crystal & space group & functional & mean distance from Ag to its nearest neighbour [Å] \\
\hline
Y2Ag5PtP2 & Fmm2 & r2SCAN meta-GGA & 2.641 \\